DFT results

Compound, Space group, System, Theory, Fermi-level renormalisation factor Z from one-shot GW on PBEsol, Fermi-level band narrowing in one-shot GW starting from PBEsol [%], Occupied quasiparticle bandwidth from one-shot GW on PBEsol [eV]
BaTaS3, P63/mmc, start: PBEsol, G0W0 from PBEsol, 0.637, -13, 7.33
Ba5GeBr4, I4/m, start: PBEsol, G0W0 from PBEsol, 0.65, -9, 1.81
Na2Ca2Ta3O10, I4/mmm, start: PBEsol, G0W0 from PBEsol, 0.61, -6, 1.24
BaTaO3, Pm-3m, start: PBEsol, G0W0 from PBEsol, 0.664, 8, 1.13
Bi2O2(BO3), Cmc21, start: PBEsol, G0W0 from PBEsol, 0.569, -6, 7.01
Sr3Ge4O12, Im-3m, start: PBEsol, G0W0 from PBEsol, 0.488, 9, 11.83
Li5Ti8O16, P1, start: PBEsol, G0W0 from PBEsol, 0.555, -3, 0.94
NaSn4Se8, R-3m, start: PBEsol, G0W0 from PBEsol, 0.641, -6, 5.78
GeSb3Se6, R3, start: PBEsol, G0W0 from PBEsol, 0.657, -16, 4.96